Calculated properties

According to HSE06, SrMg3O4 (I-42m) has an atomic volume of 13 Å³/atom.

According to r2SCAN+rVV10, K3P11 (R32) has a ρ_calc of 1.84 g cm⁻³, an E_hull (compound itself excluded from the hull) of 56 meV per atom and an E_coh per atom of 3.30 eV per atom.